Computed values

Task: estimate the rVV10 result for Ge3N4 in I-43d (remark: doubtful: it includes the strain energy of another functional's geometry).
Answer: heat of formation 0.07 eV per atom
In experiments on Ge3N4 (phase not stated), the formation enthalpy is -15.1 kcal/mol (298 K).